DFT results

[r2SCAN+rVV10] β-Si3N4(0001) surface with OH and NH densities of 6.0 and 6.0 per nm², after 2.7 HF per nm² were adsorbed, in-plane supercell area: 1.50 nm2 (remark: a rebuilt layer, which a real surface needn't reach; from a provisional projection; the starting surface has a lower form): average ICOHP of the H-N bonds for added H coordinated to 1 N = -8.82 eV, mean ICOBI per H–N bond, added H with 1 N neighbors = 0.87